{"formula": "Ir(111)-(2×2)-O (θ = 1/4, fcc sites)", "case": "C atom (bonded to H and 2 C, and to O of the surface) of intact adsorbed aniline, θ = 0.98 nm⁻²", "xc": "r²SCAN ΔSCF on r²SCAN+rVV10 geometries", "remark": "not checked against measurements; a bond of the surface opens", "core-level C 1s binding-energy shift (relative to C bonded to H and 2 C in gaseous aniline, 1.39 and 1.39 Å from its heavy neighbours, after adding the adsorbate-free surface's work function) [eV]": 1.27, "initial-state part of the C 1s shift (relative to C bonded to H and 2 C in gaseous aniline, 1.39 and 1.39 Å from its heavy neighbours, after adding the adsorbate-free surface's work function) [eV]": 3.30, "final-state (screening) part of the C 1s shift (relative to C bonded to H and 2 C in gaseous aniline, 1.39 and 1.39 Å from its heavy neighbours, after adding the adsorbate-free surface's work function) [eV]": -2.03}
{"formula": "bare Ru(0001)", "case": "C atom (in CO; bonded to O, and to 3 Ru of the surface; one of 2 alike) of reacted Cr(CO)6 (split into C4CrO4 (on Ru) and 2 × CO (on Ru)), coverage 0.99 per nm²", "xc": "r²SCAN ΔSCF on r²SCAN+rVV10 geometries", "remark": "not checked against measurements; other products may be lower", "core-level C 1s binding-energy shift (relative to C bonded to O and Cr in gaseous Cr(CO)6, after adding the adsorbate-free surface's work function) [eV]": -3.50, "initial-state part of the C 1s shift (relative to C bonded to O and Cr in gaseous Cr(CO)6, after adding the adsorbate-free surface's work function) [eV]": -0.44, "final-state (screening) part of the C 1s shift (relative to C bonded to O and Cr in gaseous Cr(CO)6, after adding the adsorbate-free surface's work function) [eV]": -3.06}
{"formula": "α-cristobalite-type SiO₂(101) with 4.9 CH₃/nm² attached to surface silicon atoms", "case": "C atom (in C4H12N2Sn, which has no bond to the surface; bonded to 3 H and N; one of 4 alike) of reacted Sn(NMe2)4 (split into C7H21N3Sn (with CH3 from the slab, with no bond to the surface) and C2H6N (on Si)), θ = 0.61 nm⁻²", "xc": "PBEsol ΔSCF on r²SCAN+rVV10 geometries", "remark": "not checked against measurements; other products may be lower", "core-level C 1s binding-energy shift (relative to C bonded to 3 H and N in gaseous Sn(NMe2)4) [eV]": -0.94}
{"formula": "clean Si(100)-p(2×2) with buckled dimers", "case": "C atom (bonded to 2 C and N) of intact adsorbed aniline, θ = 0.85 nm⁻²", "xc": "r²SCAN ΔSCF on r²SCAN+rVV10 geometries", "remark": "not checked against measurements; less sure, as electrons probably drifted into a level that the hole pulls down", "core-level C 1s binding-energy shift (relative to C bonded to N and 2 C in gaseous aniline) [eV]": -0.49, "final-state (screening) part of the C 1s shift (relative to C bonded to N and 2 C in gaseous aniline) [eV]": -2.29}
{"formula": "hydroxylated (1̄11) face of monoclinic-phase HfO₂ bearing 2.3 terminal and 2.3 bridging OH groups per square nanometer", "case": "C atom (bonded to 3 C) of intact adsorbed benzaldehyde, θ = 0.76 nm⁻²", "xc": "PBEsol ΔSCF on r²SCAN+rVV10 geometries", "remark": "not checked against measurements", "core-level C 1s binding-energy shift (relative to C bonded to 3 C in gaseous benzaldehyde) [eV]": -0.04}
{"formula": "Mo(110), with half a layer of O in threefold hollows (2×1)", "case": "C atom (bonded to 3 H and O) of intact adsorbed MeOH, coverage 0.89 per nm²", "xc": "r²SCAN ΔSCF on r²SCAN+rVV10 geometries", "remark": "not checked against measurements", "core-level C 1s binding-energy shift (relative to C bonded to 3 H and O in gaseous MeOH, after adding the adsorbate-free surface's work function) [eV]": -0.62, "initial-state part of the C 1s shift (relative to C bonded to 3 H and O in gaseous MeOH, after adding the adsorbate-free surface's work function) [eV]": 1.90, "final-state (screening) part of the C 1s shift (relative to C bonded to 3 H and O in gaseous MeOH, after adding the adsorbate-free surface's work function) [eV]": -2.52}
{"formula": "pristine α-Al₂O₃(0001)", "case": "C atom (in C3H5O2; bonded to 3 H and C) of reacted EtCOOH (split into C3H5O2 (on Al) and H (on O)), θ = 0.73 nm⁻²", "xc": "r²SCAN ΔSCF on r²SCAN+rVV10 geometries", "remark": "not checked against measurements; other products may be lower", "core-level C 1s binding-energy shift (relative to C bonded to 3 H and C in gaseous EtCOOH) [eV]": -0.60, "initial-state part of the C 1s shift (relative to C bonded to 3 H and C in gaseous EtCOOH) [eV]": 0.04, "final-state (screening) part of the C 1s shift (relative to C bonded to 3 H and C in gaseous EtCOOH) [eV]": -0.64}
{"formula": "cubic diamond (C)", "case": "defect pair of a substitutional boron dopant and hydrogen in an interstitial position, charge 0, atom: C with 1 H at 1.13 Å, 3 C at 1.52 to 1.53 Å and 1 B at 1.87 Å, 1.1 Å from the defect", "xc": "r²SCAN ΔSCF", "remark": "such values missed their lab check; it made C-H's shift too negative", "core-level C 1s binding-energy shift (relative to the perfect crystal) [eV]": 0.32}